r2SCAN+U predicts that vanadium(II) oxide [Pmmn] has a spin-spiral stabilization energy relative to the most stable collinear configuration of 0.0 meV per magnetic atom, a twist rate of the spin spiral of 0 ° per nm, an angle away from parallel or antiparallel alignment for the spiral's nearest rotating spins of 0.00 ° and a fraction of the spin-twist energy cost canceled by competing exchange interactions of 25 %.
r2SCAN predicts that barium chromium selenide (Ba3Cr2Se6) [R-3c] has a spin-spiral stabilization energy relative to the most stable collinear configuration of 0.2 meV per magnetic atom.
r2SCAN predicts that La2MnPd9 [P4/mmm] has a spin-spiral stabilization energy relative to the most stable collinear configuration of 0.0 meV per magnetic atom, a twist rate of the spin spiral of 0 ° per nm and an angle away from parallel or antiparallel alignment for the spiral's nearest rotating spins of 0.00 °.